DFT results

Within DFT-PBE, C-site S (S_{C}) in HfC (I4/mmm, #139) (under +1% of biaxial strain in the (001) plane, 1 in 16) is found to have a mean density of states in a window of roughly ±0.4 eV centred on EF of 0.160 states/eV per atom.